pyrite-type SiAs$_2$ (Pa$\bar{3}$, No. 205), neutral As vacancy, As-rich by r2SCAN meta-GGA => ΔE$_f$ without atomic relaxation 2.03 eV